First-principles data

Task: estimate the HSE result for lithium niobite (LiNbO₂) in P6₃/mmc, no. 194 (uniaxially strained by -1.5% along [11̄00]).
Answer: theoretical band gap 2.4 eV

Q: What does HSE give for a 2D sheet of ordered Hf₀.₂₅Zr₀.₂₅Ti₀.₅Se₂ (uniaxial strain of +1% in the sheet plane, transverse to the shortest primitive vector)?
A: The theoretical band gap is 0.6 eV.

Q: What does rSCAN give for rock-salt YN in Fm-3m (+1.6% biaxial strain in the (110) plane)?
A: The theoretical band gap is 0.5 eV.
As measured, unstrained YN (Fm-3m) has a band gap of 1.5 eV.

Q: What does HSE give for La₅Zn₃ in P6₃/mcm, no. 193?
A: The theoretical band gap is 0.0 eV.

Q: What does HISS give for Y₂RePt₃Si₄ in P4̄m2, no. 115 (+4.5% (001) biaxial strain, out-of-plane dimension fixed)?
A: The theoretical band gap is 0.0 eV.

Task: estimate the LDA result for AgAlSeSO₈ in C2/m, no. 12 (ordered C2/m structure with 100% unlike-atom pairs).
Answer: theoretical band gap 2.3 eV

Task: estimate the GGA-PBEsol result for K2Ag3Br5 in C2/m.
Answer: theoretical band gap 1.7 eV

Task: estimate the HSE result for SnPb₄S₂Te₃ in I4mm, no. 107 (+0.8% biaxial strain parallel to (001)).
Answer: theoretical band gap 0.4 eV

Task: estimate the GFN1-xTB (tight binding) result for GeSiC in I4̄m2, no. 119 (+3% biaxial strain parallel to (001)).
Answer: theoretical band gap 0.4 eV

Task: estimate the HSE result for SrMg₂Hg₆ in Immm, no. 71 (+2.4% biaxial strain parallel to (001)).
Answer: theoretical band gap 0.0 eV

Q: What does HISS give for BaNbS₃ in Pm3̄m, no. 221?
A: The theoretical band gap is 0.0 eV.

Q: What does GGA-PBEsol give for ordered Hg₀.₇₅Cd₀.₂₅S₀.₅Se₀.₅ in Cmm2, no. 35?
A: The theoretical band gap is 0.0 eV.